According to DFT (r2SCAN), marcasite iron ditelluride (Pnnm) (without spin polarization) has a density of 8.13 g/cm³ and a cohesive energy of 3.13 eV/atom. Experimentally, FeTe2 (Pnnm) has a cohesive energy of 3.02 eV per atom (atomization enthalpy at 298 K, from formation enthalpy). Experimentally, FeTe2 (frohbergite, Pnnm) has a density of 8.092 g/cm³ (298 K, X-ray cell volume).